Simulation summary

the reaction Co(Me-amd)2(g) + 2 SiH3N(CH3)2(g) → CoSi2(s) + 2 CH3NC(CH3)NCH2(g) + 2 CH3NCH2(g) + 5 H2(g) (Me-amd: N,N'-dimethylacetamidinate) was studied in optB88-vdW//rev-vdW-DF2 (remark: this method missed its lab check, putting depositions too far uphill), where its reaction energy (electronic) equals 3.16 eV, its Gibbs free energy change at 200 °C for gaseous reactants and products each at 1 bar equals -1.11 eV, its Gibbs free energy change at 300 °C for gaseous reactants and products each at 1 bar equals -1.84 eV and its Gibbs free energy change at 400 °C for gaseous reactants and products each at 1 bar equals -2.57 eV.
Within optB88-vdW//rev-vdW-DF2, the reaction Ni(iPr-amd)2(g) → Ni(s) + 2 CH3CH(CH3)NC(CH3)NC(CH3)CH3(g) + H2(g) (iPr-amd: N,N'-diisopropylacetamidinate) (remark: this method missed its lab check, putting depositions too far uphill) is found to have a reaction energy (electronic) of 0.88 eV, a Gibbs free energy change at 200 °C for gaseous reactants and products each at 1 bar of -1.14 eV, a Gibbs free energy change at 300 °C for gaseous reactants and products each at 1 bar of -1.49 eV and a Gibbs free energy change at 400 °C for gaseous reactants and products each at 1 bar of -1.84 eV.
the net deposition reaction WCl6 (g) + 10 SiH3Cl (g) -> WSi2 (s) + 8 SiCl2 (g) + 15 H2 (g) was studied in rev-vdW-DF2 (remark: this method missed its lab check, putting depositions too far uphill), where its reaction energy (electronic) equals 5.89 eV, its Gibbs free energy change at 200 °C for gaseous reactants and products each at 1 bar equals -2.23 eV, its Gibbs free energy change at 300 °C for gaseous reactants and products each at 1 bar equals -3.73 eV and its Gibbs free energy change at 400 °C for gaseous reactants and products each at 1 bar equals -5.25 eV.
Within RPBE//rev-vdW-DF2, the reaction TaI5(g) + 13/8 Si2Cl6(g) + 39/8 H2(g) → TaSi2(s) + 5/4 SiI4(g) + 39/4 HCl(g) (remark: this method missed its lab check, putting depositions too far uphill) is found to have a reaction energy (electronic) of 5.42 eV, a Gibbs free energy change at 200 °C for gaseous reactants and products each at 1 bar of 2.90 eV, a Gibbs free energy change at 300 °C for gaseous reactants and products each at 1 bar of 2.39 eV and a Gibbs free energy change at 400 °C for gaseous reactants and products each at 1 bar of 1.89 eV.
the reaction Co(acac)3(g) + 1/3 Si3H8(g) → CoSi(s) + 9/4 CH3CHCHC(CH3)O(g) + 15/4 CO(g) + 17/6 H2(g) (acac: acetylacetonate) was studied in rev-vdW-DF2 (remark: this method missed its lab check, putting depositions too far uphill), where its reaction energy (electronic) equals 5.06 eV, its Gibbs free energy change at 200 °C for gaseous reactants and products each at 1 bar equals -1.22 eV, its Gibbs free energy change at 300 °C for gaseous reactants and products each at 1 bar equals -2.37 eV and its Gibbs free energy change at 400 °C for gaseous reactants and products each at 1 bar equals -3.51 eV.
the reaction Ru(cymene)(chd)(g) + 2 CH3CH(CH3)OH(g) → Ru(s) + C6H6(g) + 2 CH3C(CH3)O(g) + 5 C2H4(g) (chd: 1,3-cyclohexadiene, cymene: p-cymene) was studied in r2SCAN+rVV10//rev-vdW-DF2 (remark: this method missed its lab check, putting depositions too far uphill), where its reaction energy (electronic) equals 4.20 eV, its Gibbs free energy change at 200 °C for gaseous reactants and products each at 1 bar equals -0.47 eV, its Gibbs free energy change at 300 °C for gaseous reactants and products each at 1 bar equals -1.34 eV and its Gibbs free energy change at 400 °C for gaseous reactants and products each at 1 bar equals -2.19 eV.
the reaction 1/2 [RhCl3]2(g) + 1/2 B2H6(g) → Rh(s) + BCl3(g) + 3/2 H2(g) was studied in RPBE//rev-vdW-DF2 (remark: this method missed its lab check, putting depositions too far uphill), where its reaction energy (electronic) equals -2.76 eV, its Gibbs free energy change at 200 °C for gaseous reactants and products each at 1 bar equals -3.69 eV, its Gibbs free energy change at 300 °C for gaseous reactants and products each at 1 bar equals -3.84 eV and its Gibbs free energy change at 400 °C for gaseous reactants and products each at 1 bar equals -4.00 eV.
Within rev-vdW-DF2, the reaction Ir(acac)(CO)2(g) + 6 O2(g) → Ir(s) + 7 CO2(g) + 3/2 H2(g) + 2 H2O(g) (acac: acetylacetonate) (remark: this method missed its lab check, putting depositions too far uphill) is found to have a reaction energy (electronic) of -24.96 eV, a Gibbs free energy change at 200 °C for gaseous reactants and products each at 1 bar of -27.01 eV, a Gibbs free energy change at 300 °C for gaseous reactants and products each at 1 bar of -27.40 eV and a Gibbs free energy change at 400 °C for gaseous reactants and products each at 1 bar of -27.80 eV.
Within optB88-vdW//rev-vdW-DF2, the overall reaction Mo(C6H6)2 (g) + 6H2 (g) → Mo (s) + 6C2H4 (g) (remark: this method missed its lab check, putting depositions too far uphill) is found to have a reaction energy (electronic) of -0.26 eV, a Gibbs free energy change at 200 °C for gaseous reactants and products each at 1 bar of 0.01 eV, a Gibbs free energy change at 300 °C for gaseous reactants and products each at 1 bar of -0.10 eV and a Gibbs free energy change at 400 °C for gaseous reactants and products each at 1 bar of -0.19 eV.
the reaction 2 Ni(iPr-dad)2(g) + 1/2 Si2Cl6(g) → Ni2Si(s) + 4 CH3CHCH2(g) + 4 CH3CN(g) + 4 C2H2(g) + 4 HCN(g) + 13/2 H2(g) + 3 HCl(g) (iPr-dad: 1,4-diisopropyl-1,4-diazabutadiene) was studied in r2SCAN+rVV10//rev-vdW-DF2 (remark: this method missed its lab check, putting depositions too far uphill), where its reaction energy (electronic) equals 26.89 eV, its Gibbs free energy change at 200 °C for gaseous reactants and products each at 1 bar equals 6.37 eV, its Gibbs free energy change at 300 °C for gaseous reactants and products each at 1 bar equals 2.73 eV and its Gibbs free energy change at 400 °C for gaseous reactants and products each at 1 bar equals -0.91 eV.
the reaction 1/2 [RhCl(CO)2]2(g) + 4 SiH2Cl2(g) → RhSi(s) + 3 SiHCl3(g) + 2 CO(g) + 5/2 H2(g) was studied in RPBE//rev-vdW-DF2 (remark: this method missed its lab check, putting depositions too far uphill), where its reaction energy (electronic) equals -0.65 eV, its Gibbs free energy change at 200 °C for gaseous reactants and products each at 1 bar equals -2.43 eV, its Gibbs free energy change at 300 °C for gaseous reactants and products each at 1 bar equals -2.76 eV and its Gibbs free energy change at 400 °C for gaseous reactants and products each at 1 bar equals -3.09 eV.
the reaction Ti(CH3CH(CH3)O)4(g) + Si2H6(g) → TiSi2(s) + 4 CH3C(CH3)O(g) + 5 H2(g) was studied in r2SCAN+rVV10//rev-vdW-DF2 (remark: this method missed its lab check, putting depositions too far uphill), where its reaction energy (electronic) equals 5.69 eV, its Gibbs free energy change at 200 °C for gaseous reactants and products each at 1 bar equals 0.25 eV, its Gibbs free energy change at 300 °C for gaseous reactants and products each at 1 bar equals -0.72 eV and its Gibbs free energy change at 400 °C for gaseous reactants and products each at 1 bar equals -1.69 eV.